Simulation summary

Task: estimate the r2SCAN+rVV10 and r2SCAN result for Ga2Te2Se [Cc].
Answer: elastic modulus c46 0.5 GPa